Computed values

Calculations on BrPZn2 (I-42d) (-1.5% uniaxial deformation along [001], cell otherwise fixed) with r2SCAN yield an energy relative to the unstrained cell of 1.237 meV/atom and a uniaxial stress, positive in tension of -1.134 GPa.
With MS2, we obtain for SnGeSi4 (I-4m2) (-1.5% biaxial strain in the (001) plane) an energy relative to the unstrained cell of 5.424 meV/atom and a mean in-plane stress, positive in tension of -2.533 GPa.
Calculations on intermetallic VPd3 (Pm-3m) ((111) in-plane biaxial strain of +0.8%) with SevenNet-0 (machine-learned potential) (remark: not the ground state) yield an energy relative to the unstrained cell of 1.669 meV/atom and a mean in-plane stress, positive in tension of 2.203 GPa.
With r2SCAN, we obtain for Pb2Sn2Se2TeS (Cm) (+1.6% uniaxial strain along [010]) an energy relative to the unstrained cell of 1.255 meV/atom and a uniaxial stress, positive in tension of 0.895 GPa.
With PET-OMat-S (machine-learned potential), we obtain for CaF2-type FeSi2 ((001) in-plane biaxial strain of +1.2%) an energy relative to the unstrained cell of 1.560 meV/atom and a mean in-plane stress, positive in tension of 1.734 GPa.
Calculations on AgBiCl6Cs2 double perovskite (Fm-3m) ((001) in-plane biaxial strain of -0.8%) with MACE-MPA-0 (machine-learned potential) yield an energy relative to the unstrained cell of 0.408 meV/atom and a mean in-plane stress, positive in tension of -0.260 GPa.
With PBEsol+D3(BJ), we obtain for cadmium telluride (CdTe) (+3% uniaxial deformation along [001], cell otherwise fixed) an energy relative to the unstrained cell of 3.445 meV/atom and a uniaxial stress, positive in tension of 1.680 GPa.
Calculations on AgCNS (R3m) (under uniaxial strain of +1% in the [1-100] direction) with LDA yield an energy relative to the unstrained cell of 0.047 meV/atom and a uniaxial stress, positive in tension of 0.116 GPa.